DFT results

At the DFT-r2SCAN level, a substitutionally disordered alloy of Zn0.25Mn0.75S (space group F-43m) shows a ΔE_mix of 9.7 meV per atom, an Ω (regular solution model) of 0.103 eV per shared site, a net magnetic spin moment μ_spin of 0.00 μ_B/atom and an excess volume relative to Vegard's law of 0.3 %.
According to DFT-r2SCAN, a substitutionally disordered alloy of Zr0.625Mn0.375O2 (space group P21/c) (remark: The cell didn't keep the structure that is given, since its atoms lie 0.29 Å (rms) from their sites, so its values are those of a distorted form) has a ΔE_mix of 76.1 meV per atom, an Ω (regular solution model) of 0.974 eV per shared site, a net magnetic spin moment μ_spin of 0.00 μ_B/atom and an excess volume relative to Vegard's law of 0.7 %.